tetragonal Th2AlH5 [I4/mcm, no. 140] / r2SCAN+rVV10, from the Fermi surface / mean plasma energy ħω_p: 2.38 eV